{"compound": "GaSe", "system": "neutral Se-on-Ga antisite in a sheet, 36-atom cell, Ga-rich", "method": "MACE-MPA-0+D3(BJ) (machine-learned potential)", "formation energy [eV]": 3.7}